r2SCAN+SOC predicts that Cs₄Fe₂O₅ (space group #15) has a magnetic anisotropy constant of 0.036 MJ/m³ and a magnetic anisotropy energy of 0.028 meV per magnetic atom.

r2SCAN+rVV10 gives CsAgHg2Cl6 (space group C2/c) a field gradient Vzz (Hg) of -44.1 ×10²¹ V/m², a field gradient's asymmetry (Hg) of 0.06, a quadrupole coupling size (Hg) of 412 MHz and a highest NQR line (Hg) of 206 MHz.

r2SCAN gives Sr₂(SO₃)(SO₄) (space group #8) (T/K = 300) a lattice thermal conductivity (a) of 1.9 W/(m K) and a lattice thermal conductivity (c) of 2.6 W/(m K).

HSE06+SOC gives SrNb2O4 (space group Pbcm) a undoped carriers of each sign (900 K) of 1.1e+15 per cm³.

r2SCAN predicts that ordered MgGeAs₁.₅P₀.₅ (space group #5) has a rms displacement along one axis at 298 K (Mg) of 0.114 Å, a rms displacement along one axis at 298 K (Ge) of 0.092 Å, a rms displacement along one axis at 298 K (As) of 0.097 Å and a rms displacement along one axis at 298 K (P) of 0.095 Å.

r2SCAN gives YNi₂Ga₂ (space group #129) an elastic constant (C66) of 38.6 GPa.

r2SCAN+SOC predicts that electrons in α-Sr2V2O7 (space group P-1) (remark: The electrons are so heavy that they may hop rather than move in bands, which the calculation assumes) has a highest power factor over relaxation time (600 K) of 4.1 ×10¹⁰ W/(m K² s) and a highest power factor over relaxation time (900 K) of 3.9 ×10¹⁰ W/(m K² s).

r2SCAN+rVV10 predicts that CsHgPuSe3 (space group Cmcm) has a quadrupole coupling size (Hg) of 183 MHz and a highest NQR line (Hg) of 92.3 MHz.

r2SCAN+SOC predicts that Ni₂RuRh₃ (space group #70) has an orbital moments (spins along c, Ru) of 0.011 μB, an orbital moments (spins along b, Ni) of 0.049 μB and an orbital moments (spins along b, Ru) of 0.007 μB.

r2SCAN gives Ti₃Cu₃Ga₂ (space group #47) a spin wave stiffness of 139 meV Å² and an exchange stiffness of 0.83 pJ/m.

r2SCAN predicts that La₂TiAu₃Al₄ (space group #115) has a field gradient Vzz (La) of -6.10 ×10²¹ V/m².

r2SCAN+SOC gives electrons in YCuS₂ (space group #19) a highest power factor over relaxation time (600 K) of 28 ×10¹⁰ W/(m K² s) and a highest power factor over relaxation time (900 K) of 46 ×10¹⁰ W/(m K² s).

HSE06+SOC gives electrons in CaRhIn₄ (space group #51) a Seebeck coefficient at 900 K (doping 1e+18 per cm³) of 4 μV/K, a Seebeck coefficient at 900 K (doping 1e+19 per cm³) of 4 μV/K, a Seebeck coefficient at 900 K (doping 1e+20 per cm³) of 4 μV/K and a Seebeck coefficient at 900 K (doping 1e+21 per cm³) of 4 μV/K.

r2SCAN gives the 197Au Mössbauer spectrum of Sc2RuAu (space group P4/mmm) a quadrupole splitting (Au) of -1.27 mm/s, a field gradient Vzz (Au) of -12.0 ×10²¹ V/m² and a field gradient's asymmetry (Au) of 0.00.

r2SCAN gives Nb₂Co₇ (space group #69) a rms displacement at 298 K (Nb, a) of 0.073 Å, a rms displacement at 298 K (Nb, b) of 0.074 Å, a rms displacement at 298 K (Nb, c) of 0.071 Å, a rms displacement at 298 K (Co, a) of 0.076 Å, a rms displacement at 298 K (Co, b) of 0.068 Å and a rms displacement at 298 K (Co, c) of 0.075 Å.

HSE06+SOC gives electrons in CrO₂F₂ (space group #14) (remark: The electrons are so heavy that they may hop rather than move in bands, which the calculation assumes) a highest power factor over relaxation time (600 K) of 13 ×10¹⁰ W/(m K² s).